DFT results

Formula; Space group; Functional; Result; experimental value
Sc4TeS2; R-3m; r²SCAN; volume 21.1 Å³ per atom; -
ZnWO4; P2/c; PBEsol; bulk modulus 157 GPa; bulk modulus = 145 GPa (wolframite)